DFT results

Task: estimate the r²SCAN+rVV10//rev-vdW-DF2 result for AlH2(EtCp) adsorbed on Al/Co-terminated CoAl(110) (remark: the same calculation in rev-vdW-DF2 missed its lab check on binding energies; some starts fell apart, so it may be short-lived; the slab's lower magnetic state isn't used).
Answer: harmonic Gibbs free energy of adsorption at 10 Pa and 200 °C -3.09 eV, harmonic Gibbs free energy of adsorption at 10 Pa and 300 °C -2.77 eV and harmonic Gibbs free energy of adsorption at 10 Pa and 400 °C -2.45 eV